Simulation summary

DFT-r2SCAN predicts that Al4 In1 P1 Sb4 (Cm) has a V/N of 28.4 Å³/atom. PET-OMat-S (machine-learned potential) gives Al1 In2 Ir3 (P4/mmm) a V/N of 16.1 Å³/atom. r2SCAN+SOC gives Y3Sc2AlN6 (P4/mmm) a V/N of 12.8 Å³/atom. PBEsol+D3(BJ) predicts that Br5 H2 In1 (P1) has a V/N of 25.0 Å³/atom. MACE-MPA-0 (machine-learned potential) predicts that Cd1 K1 O2 Rb1 (I4mm) has a V/N of 24.6 Å³/atom. DFT-r2SCAN gives Al1 Cu1 Pt1 Rh1 (Pmmm) a V/N of 13.3 Å³/atom. SevenNet-l3i5 (machine-learned potential) predicts that Br2 Cl1 Tl3 (Immm) has a V/N of 37.3 Å³/atom. PET-MAD-S 1.6 (machine-learned potential) predicts that Ir1 Ta1 Zr2 (P42/mmc) has a V/N of 18.7 Å³/atom. PET-OMat-S (machine-learned potential) predicts that Sc2TeS (R3m) (-2% biaxial strain in the (11-20) plane) has a V/N of 20.8 Å³/atom. DFT-r2SCAN gives Cd1 Hg1 Mg1 Se3 (Cm) a V/N of 28.2 Å³/atom. AM05 gives ordered Sn0.2Ge0.7Si0.1 (Cm) a V/N of 25.3 Å³/atom. DFT-PBEsol predicts that Cu2 In1 Ta1 (Fm-3m) has a V/N of 15.0 Å³/atom. DFT-HSE06 gives Rh1 Ta5 (P4/mmm) a V/N of 17.3 Å³/atom. DFT-PBEsol predicts that ordered TaAs1.25P0.75 (P1) has a V/N of 16.9 Å³/atom. r2SCAN+D3(BJ) gives Ba2 Bi1 Nb1 O6 (C2/m) a V/N of 15.6 Å³/atom. DFT-HSE06 gives S1 Se3 Sn1 Zn3 (P3m1) a V/N of 25.2 Å³/atom.